{"compound": "long-period superstructure ε-Cu3Sn", "method": "DFT (PBE)", "formation energy [eV atom⁻¹]": 0.01, "measured": "Cu3Sn (phase not stated): formation enthalpy -8 kcal/mol"}
{"compound": "ZnIn2Te4", "space_group": "I-4, No. 82", "method": "HSE06 hybrid DFT", "lattice constant a [Å]": 6.202, "length of lattice vector c [Å]": 12.493, "measured": "a = 6.122, c = 12.24 Å (defect chalcopyrite, 298 K)"}